strontium cerium hafnium oxide Sr24CeHf5O36 [P-3]
functional: r2SCAN0
ρ_calc: 5.96 g/cm3
decomposition energy ΔEd (compound minus competing phases): 80 meV/atom

DyHf4N6 [Cmcm]
functional: r2SCAN
remark: 4f moments left out
magnetic moment per atom: 0.00 μB/atom

Li3FeHP2O8 [P-1]
functional: r2SCAN+U
ρ_calc: 3.13 g/cm3
decomposition energy ΔEd (compound minus competing phases): 30 meV/atom

lanthanum cobalt gallium oxide La2CoGaO6 [R-3], (11-20) slab
functional: HSE06, as a correction to r2SCAN+rVV10
ionization energy (HSE06): 7.26 eV
electron affinity χ calculated with HSE06: 3.56 eV

CrO7SbY2 [Imma]
functional: HSE06
computed energy band gap: 3.59 eV

CaLaMgO6Sb [Pc]
functional: HSE06
average volume per atom: 12.3 Å³ per atom

PaOs3 [Pm-3m]
functional: r2SCAN+rVV10
ρ_calc: 20.18 g/cm3
decomposition energy ΔEd (compound minus competing phases): 107 meV/atom
crystal binding energy relative to isolated atoms: 8.28 eV atom⁻¹
total DOS at the Fermi energy: 1.00 per eV per atom

gadolinium telluride Gd2Te5 [Cmcm]
functional: vdW-DF-cx
ρ_calc: 7.77 g/cm3
decomposition energy ΔEd (compound minus competing phases): -4 meV/atom
total DOS at the Fermi energy: 0.22 per eV per atom

Ag2GeS2Se [Cmc2_1]
functional: r2SCAN+rVV10
ρ_calc: 5.17 g/cm3
decomposition energy ΔEd (compound minus competing phases): 19 meV/atom
crystal binding energy relative to isolated atoms: 3.47 eV atom⁻¹

barium hafnium tantalum oxide Ba3HfTa4O15 [P4/mbm]
functional: r2SCAN+rVV10
energy separation to the next conduction band at the CBM: 0.13 eV
smallest energy separation to the next band among states near the valence band maximum: 0.00 eV
minimum eigenvalue of the hole effective-mass tensor: 0.22 m₀
magnitude of the exchange splitting of the valence band edge: 0.00 eV
VB1–VB2 splitting at the VBM: 0.02 eV

tetragonal Si3Ta5
functional: PBEsol
bulk modulus: 224 GPa

scandium molybdenum oxide ScMoO4 [P-1], V_Sc (q = 0)
functional: r2SCAN
ΔM_tot per vacancy: 1 μ_B